DFT results

Na4CdN2 (R-3m)
functional: GGA-PBEsol
remark: doubtful: the gap is so narrow that the bands may be inverted
electron effective mass m*: 0.18 m_e

tetragonal Ni$_2$CuAuSn$_8$ (No. 139)
functional: PET-OMat-S (machine-learned potential)
atomic volume: 22.7 Å^3/atom

monoclinic TlGaSSe (No. 12), -3% [100] uniaxial strain
functional: HSE06
calculated band gap: 0.86 eV

triclinic InSeS$_2$ (No. 1)
functional: rVV10
calculated band gap: 0.39 eV